Computed values

We ran r2SCAN+rVV10 on ULi3Te4 in P2/c and found that its maximum integrated spin magnetization within an atomic sphere is 1.73 μB.
We ran r2SCAN+rVV10 on NaYSn2Cl8 in P2/m and found that its electron effective mass at 9° from [101] is 0.57 m_e, its electron effective mass along b is 0.83 m_e and its electron effective mass at 12° from [10−1] is 2.0 m_e.
We ran r2SCAN on V2DyRb3O8 in P-3m1 (remark: 4f levels left out) and found that its calculated bandgap is 3.80 eV.
We ran r2SCAN on GaMnRu2 in P4/mmm and found that its CIELAB lightness L* is 80, its CIE a* is 0.00, its b* value is 2 and its CIELAB chroma C* is 2.
We ran r2SCAN + spin-orbit coupling on Rb6BrCl5 in C2/m and found that its energy separation of the spin-split valence bands is 0.00 meV, its linear-in-k valence-band spin-splitting parameter is 0.00 eV Å, its magnitude of the conduction-band spin splitting is 0.00 meV and its SOC-induced spin-splitting parameter α (conduction band) is 0.00 eV Å.
When AlGa2Zn in P4/mmm is calculated with r2SCAN, the Zn 3d contribution to N(EF) in states per eV per Zn atom is 0.013, the Ga 4s contribution to N(EF) in states per eV per Ga atom is 0.12, the Ga 4p contribution to N(EF) in states per eV per Ga atom is 0.24 and the Al 3p contribution to N(EF) in states per eV per Al atom is 0.21.
We ran r2SCAN on CuNa4KO2S in P4/mmm and found that its mean Bader basin volume V_Bader of K is 18.1 Å3, its mean Bader basin volume V_Bader of Na is 10.5 Å3, its mean Bader basin volume V_Bader of Cu is 32.8 Å3, its mean Bader basin volume V_Bader of O is 19.5 Å3 and its mean Bader basin volume V_Bader of S is 43.6 Å3.
We ran r2SCAN+U on CrLi6O5Br in I-4m2 and found that its ΔE_hull is 7 meV/atom and its ρ_calc is 2.82 g/cm^3.
We ran r2SCAN on MnCe2Li3S6 in C2/m and found that its Drude plasma frequency is 0.20 eV, its rms band velocity at the Fermi level is 0.17 ×10⁵ m/s, its ρλ is 210 ×10⁻¹⁶ Ω m², its lowest free-carrier plasma energy is 0.08 eV, its ħω_p (max) is 0.25 eV and its resistivity–mean free path product along the best axis is 139 ×10⁻¹⁶ Ω m².
When C10H18O7 in P21 is calculated with r2SCAN+rVV10 shifted to the HSE06 gap, the optical absorption edge at 1 μm⁻¹ (direct transitions only) is 6.98 eV, the calculated E_onset − Eg is 0.34 eV, the optical absorption edge at 10 μm⁻¹ (direct transitions only) is 7.88 eV, the coefficient of direct absorption for 589 nm light is 0.00 per μm and the theoretical maximum power conversion efficiency of a 0.5 μm thick solar cell from direct absorption is 0.0 %.
When C18H18Cl2F4N2Pd in P-1 is calculated with r2SCAN+rVV10 shifted to the HSE06 gap, the optical absorption edge at 1 μm⁻¹ (direct transitions only) is 4.19 eV, the calculated E_onset − Eg is 0.30 eV, the optical absorption edge at 10 μm⁻¹ (direct transitions only) is 4.66 eV, the coefficient of direct absorption for 589 nm light is 0.00 per μm and the theoretical maximum power conversion efficiency of a 0.5 μm thick solar cell from direct absorption is 0.0 %.
When NiPbSi2O6 in C2/c is calculated with r2SCAN+U, the electron effective mass along b is 13 m_e and the electron effective mass in a direction tilted 5 degrees from the a axis is 23 m_e.